First-principles data

- rock salt nickel monohydride, (001) slab, film 5.6 angstroms in thickness: GGA-PBE work function 4.80 eV
- ordered In0.5Al0.5Sb (#122), Sb-site Te, sublattice concentration 1/16: GGA-PBEsol lattice constant a 6.430 Å, lattice constant c 12.49 Å, mean distance from the doped site to its 4 nearest neighbours 2.850 Å, change in volume per atom 1.374 %
- CoNiB2 (Amm2), (010) surface, 5.7 Å film: r²SCAN density of states within about 0.2 eV of the Fermi level 0.617 states/eV per atom
- HfSn2Se6 (C2/m), neutral Hf-on-Sn antisite, 27-atom cell, from the pure elements: PBE+D3(BJ) formation energy -2.75 eV
- GeSb2Se2Te2 (R3m), neutral Se vacancy (next to 3 Sb), 28-atom cell, from the pure elements: LDA (remark: doubtful: it includes the strain energy of another functional's geometry) formation energy 1.63 eV
- GeSi2 (#12): GGA-PBE lattice constant a 13.04 Å, lattice constant b 3.938 Å, lattice constant c 5.562 Å
- InAlBi2 (R-3m), (11-20) surface, 4.3 Å film: GGA-PBE surface energy 0.28 J/m²
- ordered NiGe0.5Si0.5 (#25): PET-OMat-S (machine-learned potential) volume 12.4 Å³ per atom